When O$_{2}$ on Os(0001) precovered with 3/4 ML O under -3% strain is calculated with r²SCAN (VASP, free layers: 2, layers: 4), the O$_{2}$ dissociation activation energy E$_{a}$ is 0.98 eV, the dissociative adsorption energy of O$_{2}$ is -2.00 eV and the Φ before O$_{2}$ adsorption is 6.09 eV.